reaction MoCp(CO)2(NO)* → Mo(CO)2(NO)* + (Cp)* on Mo(110) precovered with 11.4 H per nm², slab cell with a surface area of 1.75 nm² / r2SCAN+rVV10//rev-vdW-DF2 (remark: the same calculation in rev-vdW-DF2 missed its lab check on clean surfaces' barriers; an adsorbed state may be short-lived; DFT didn't follow the whole path) / energy barrier for the surface reaction from the adsorbed initial state: 4.64 eV